First-principles data

- Pd6SnSbTe [I4mm], (001) surface: RPBE adsorption energy of O by RPBE 1.74 eV, adsorption energy of CO by RPBE -0.83 eV, adsorption energy of O less that of CO by RPBE 2.568 eV
- Sc5Cu2 [I4/mmm]: r2SCAN formation energy -0.11 eV per atom
- SrYF5 [C2/c]: r2SCAN density 4.74 g/cm³, cohesive energy 5.86 eV/atom
- ThIr3 [Pm-3m]: r2SCAN shear modulus 117 GPa, Young's modulus 299 GPa